Calculations on a neutral nitrogen antisite on the silver site in Mn₃AgN (P4̄m2) (30-atom cell) with HSE03 yield a total magnetization of the cell of 0.149 μ_B and a maximum site-projected spin moment of 3.837 μ_B. With PBEsol, we obtain for a Sn-on-Ru substitution (Sn_{Ru}) in Ba₂LaO₆Ru (R3̄, rhombohedral) (1 of 4 replaced) (remark: not the ground state) a total magnetization of the cell of 8 μ_B and a maximum site-projected spin moment of 1.457 μ_B. Calculations on the neutral B self-interstitial (Bᵢ) in BMg₃N₃ (P4/mmm, tetragonal) (simulation box of 56 atoms) with LDA yield a total magnetization of the cell of 0.927 μ_B and a maximum site-projected spin moment of 0.133 μ_B. Calculations on N substituting for O (4-fold site) in Zr3TiO8 (P-43m) (6.25% N) with PBEsol yield a total magnetization of the cell of 1 μ_B and a maximum site-projected spin moment of 0.410 μ_B. Calculations on a Co-on-W substitution (Co_{W}) in O₃W (P4̄2₁m, tetragonal) (1 of 8 replaced) with PBEsol (remark: doubtful: the moment doesn't fit the electron count, so bands are partly filled on this k-mesh) yield a total magnetization of the cell of 2.794 μ_B and a maximum site-projected spin moment of 0.843 μ_B. Calculations on a Ta-on-Te substitution (Ta_{Te}) in Na₂O₆SiTe (R3, rhombohedral) (1 of 4 replaced) with r²SCAN+D3(BJ) yield a total magnetization of the cell of 1 μ_B and a maximum site-projected spin moment of 0.130 μ_B. With optB86b-vdW, we obtain for a Bi-on-Si substitution (Bi_{Si}) in Mg₂O₄Si (P3̄m1, trigonal) (1 of 6 replaced) a total magnetization of the cell of 0.999 μ_B and a maximum site-projected spin moment of 0.249 μ_B. Calculations on the neutral Ti self-interstitial (Tiᵢ) in O₈Ti₃Zr (P4̄m2, tetragonal) (simulation box of 48 atoms) with PBEsol (remark: doubtful: the moment doesn't fit the electron count, so bands are partly filled on this k-mesh) yield a total magnetization of the cell of 0.910 μ_B and a maximum site-projected spin moment of 0.105 μ_B. With PBEsol, we obtain for Zn substituting for Ga (next to 1 In, 2 S and 1 Se) in a sheet of In3Ga3SSe5 (1 in 9) a total magnetization of the cell of 1 μ_B and a maximum site-projected spin moment of 0.123 μ_B. With PBEsol, we obtain for P substituting for S (next to 1 Ba and 5 Sr) in BaSr3S4 (Cmmm) (1 in 16) a total magnetization of the cell of 1 μ_B. With TASK, we obtain for a Re-on-Nb substitution (Re_{Nb}) in layered LiNbO₂ (1 of 8 replaced) a total magnetization of the cell of 2 μ_B and a maximum site-projected spin moment of 0.883 μ_B. Calculations on Br substituting for O (next to 6 Ba) in Ba3SiO5 (I4/mcm) (1 in 20) with r²SCAN+rVV10 yield a total magnetization of the cell of 1 μ_B and a maximum site-projected spin moment of 0.046 μ_B. Calculations on an I-on-S substitution (I_{S}) (site 1 of 3) in GaLi₅S₄ (P2₁/m, monoclinic) (1 of 16 replaced) with optB88-vdW yield a total magnetization of the cell of 0.999 μ_B and a maximum site-projected spin moment of 0.270 μ_B. Calculations on Sb substituting for Cd (site 4 of 4) in Cd4Zn3Te7 (Imm2) (1 in 8) with r²SCAN+D3(BJ) yield a total magnetization of the cell of 1 μ_B and a maximum site-projected spin moment of 0.367 μ_B. With HSE06, we obtain for a neutral O vacancy (next to 3 Ga and 1 In) in CuInGa4O8 (F-43m) (28-atom cell) a total magnetization of the cell of 0.000 μ_B and a maximum site-projected spin moment of 0.000 μ_B. Calculations on a vanadium-on-Mo substitution in CaMo₂O₄ (Imma, orthorhombic) (1 of 8 replaced) with HSE06 yield a total magnetization of the cell of 1 μ_B and a maximum site-projected spin moment of 1.788 μ_B. With r²SCAN, we obtain for a Co-on-Mn substitution (Co_{Mn}) in MnRb₂Se₂ (Ibam, orthorhombic) (1 of 6 replaced) (remark: not the ground state) a total magnetization of the cell of 28 μ_B and a maximum site-projected spin moment of 4.441 μ_B. With PBEsol, we obtain for a N-on-O substitution (N_{O}) (site 3 of 4) in CdMg₆O₈Zn (C2/m, monoclinic) (6.25% N doping) a total magnetization of the cell of 1 μ_B and a maximum site-projected spin moment of 0.503 μ_B. Calculations on a neutral N vacancy (5-fold site) in Mg3MnN3 (Cmcm) (28-atom cell) with r²SCAN+rVV10 yield a total magnetization of the cell of 1 μ_B and a maximum site-projected spin moment of 2.890 μ_B. Calculations on a Co-on-Bi substitution (Co_{Bi}) in Bi₂O₆Sr (P3̄1m, trigonal) (1 of 6 replaced) with TASK yield a total magnetization of the cell of 2.007 μ_B and a maximum site-projected spin moment of 1.509 μ_B. Calculations on a neutral Cu-on-Ga antisite (Cu_{Ga}) in CuGaHg₂Se₄ (I4̄2m, tetragonal) (simulation box of 32 atoms) with HSE06 (remark: doubtful) yield a total magnetization of the cell of 0.000 μ_B. With LDA, we obtain for a C-on-N substitution (C_{N}) (next to 3 Ga and 1 Sc) in Ga₃In₂N₆Sc (P3m1, trigonal) (1 of 24 replaced) a total magnetization of the cell of 0.992 μ_B and a maximum site-projected spin moment of 0.310 μ_B. Calculations on Pt substituting for Li (site 1 of 3) in Li7TaO6 (R3) (1 in 28) with mBEEF yield a total magnetization of the cell of 1 μ_B and a maximum site-projected spin moment of 0.625 μ_B. Calculations on the neutral O self-interstitial (Oᵢ) in F₆MgO₂V₂ (C2, monoclinic) (simulation box of 33 atoms) with r²SCAN yield a total magnetization of the cell of 6 μ_B and a maximum site-projected spin moment of 0.930 μ_B. Calculations on a Re-on-Zn substitution (Re_{Zn}) (site 2 of 2) in 4H-SZn (1 of 16 replaced) with PBEsol yield a total magnetization of the cell of 0.933 μ_B and a maximum site-projected spin moment of 0.369 μ_B. With rVV10, we obtain for a Pb-on-Ag substitution (Pb_{Ag}) in AgCaClSe (R3̄m, rhombohedral) (1 of 8 replaced) (remark: doubtful: the moment doesn't fit the electron count, so bands are partly filled on this k-mesh) a total magnetization of the cell of 0.678 μ_B and a maximum site-projected spin moment of 0.049 μ_B. Calculations on a Hf-on-Zn substitution (Hf_{Zn}) in cubic TeZn (25% Hf doping) with PBEsol+SOC (remark: doubtful: the moment doesn't fit the electron count, so bands are partly filled on this k-mesh) yield a total magnetization of the cell of 1.589 μ_B, a maximum site-projected spin moment of 0.735 μ_B and a maximum magnitude of the site-projected orbital moment of 0.184 μ_B. Calculations on Sb substituting for Se (4-fold site) in Rb2ThAg2Se4 (C2/m) (8.33% Sb) with r²SCAN+D3(BJ) yield a total magnetization of the cell of 1 μ_B and a maximum site-projected spin moment of 0.273 μ_B. With r²SCAN50, we obtain for a neutral Cl vacancy in Cs2UO2Cl4 (C2/m) (36-atom cell) a total magnetization of the cell of 1 μ_B. Calculations on a neutral Zr vacancy in Mg2ZrO4 (C2/m) (42-atom cell) with LAK yield a total magnetization of the cell of 4 μ_B and a maximum site-projected spin moment of 0.708 μ_B. Calculations on a Sn-on-As substitution (Sn_{As}) in As₂O₈SrZr (C2/m, monoclinic) (1 of 6 replaced) with PBEsol yield a total magnetization of the cell of 1 μ_B and a maximum site-projected spin moment of 0.566 μ_B. Calculations on a Cl-on-O substitution (Cl_{O}) (next to 1 Al and 3 Ga) in Al₂GaO₆Sc (P3̄m1, trigonal) (16.7% Cl doping) with PBEsol (remark: doubtful: the moment doesn't fit the electron count, so bands are partly filled on this k-mesh) yield a total magnetization of the cell of 0.523 μ_B and a maximum site-projected spin moment of 0.220 μ_B.